At the DFT-PBEsol level, wurtzite ZnO alloyed with Mg at 58.3% of the cation sites (fully relaxed, one Mg28Zn20O48 SQS, uniform switching through the layered hexagonal (P6_3/mmc) structure) (remark: not checked against measurements) shows a ΔE_sw (switching barrier) of 26.5 meV per formula unit and an E_reversed − E_initial (dopants fixed in place) of -0.1 meV per formula unit.